First-principles data

PET-OMat-S (machine-learned potential) gives GdY (space group R-3m) (remark: not the ground state) a C44 of 13.51 GPa, a Poisson's ratio from the Hill-averaged bulk and shear moduli of 0.297, a polycrystalline longitudinal elastic wave velocity vl of 2.951 km s⁻¹, a shear sound speed (polycrystalline) of 1.587 km s⁻¹ and a Debye temperature from elastic constants of 165.1 K. PET-MAD-S 1.6 (machine-learned potential) gives Y2ScInN4 (space group C2/m) a lowest zone-center optical phonon frequency (negative if imaginary) of 114.0 cm^-1.